Simulation summary

At the r²SCAN+rVV10 level, hexagonal SrCuP (space group P63/mmc, no. 194) shows a formation energy per atom of -0.96 eV atom⁻¹.

At the PBE0 level, triclinic EuZr6WO16 (space group P1, no. 1) shows a formation energy per atom of -3.30 eV atom⁻¹.

At the r²SCANh level, orthorhombic Sr2GeAs2 (space group Pmc21, no. 26) shows a formation energy per atom of -0.93 eV atom⁻¹.

According to r²SCAN+rVV10, cubic Cs2Sn2Te3 (space group I213, no. 199) has a formation energy per atom of -0.65 eV atom⁻¹.

At the r2SCAN meta-GGA level, hexagonal Ti2Nb3Ga3 (space group P63/mcm, no. 193) shows a formation energy per atom of -0.41 eV atom⁻¹.

At the r²SCAN+rVV10 level, Cs2NaBiBr6 (space group Fm-3m) shows a formation energy per atom of -1.56 eV atom⁻¹.

According to r2SCAN meta-GGA, monoclinic Sc6As5S (space group C2/m, no. 12) has a formation energy per atom of -1.71 eV atom⁻¹.

According to r2SCAN meta-GGA, monoclinic Sc6AsS5 (space group C2/m, no. 12) has a formation energy per atom of -2.03 eV atom⁻¹.

At the r2SCAN meta-GGA level, tetragonal La2MnO4 (space group I4/mmm, no. 139) shows a formation energy per atom of -3.09 eV atom⁻¹.

At the GGA-PBEsol level, Y16Zr21N40 (space group R-3m) shows a formation energy per atom of -1.83 eV atom⁻¹.

At the r2SCAN meta-GGA level, monoclinic PdRuO4 (space group P2/m, no. 10) shows a formation energy per atom of -0.85 eV atom⁻¹.

At the r²SCAN+rVV10 level, trigonal Cs2PbC14Bi6 (space group P-3, no. 147) shows a formation energy per atom of 0.00 eV atom⁻¹.

According to r2SCAN meta-GGA, Sr15Ti16N32 (space group P4mm) has a formation energy per atom of -1.54 eV atom⁻¹.

At the r2SCAN meta-GGA level, cubic CrMn (space group Pm-3m, no. 221) shows a formation energy per atom of 0.02 eV atom⁻¹.

According to r2SCAN meta-GGA, monoclinic Cu2SiSe3 (space group Cc, no. 9) has a formation energy per atom of -0.35 eV atom⁻¹.

At the r2SCAN meta-GGA level, In8Ge7O24(CO4) (space group Cm) shows a formation energy per atom of -1.76 eV atom⁻¹.